First-principles data

Si-terminated fluorite CoSi2(111) under a thin melt-quenched Ta layer, 26 added atoms per nm², averaged over 2 structures, slab cut so its surface layer lies 0.77 Å above the subsurface (Co) layer, lateral cell area 147 Å²
functional: DFT-r2SCAN
remark: a learned potential made the layer
mean Co-Ta bond length between added atoms and substrate: 2.89 Å
mean Si-Ta bond length between added atoms and substrate: 2.72 Å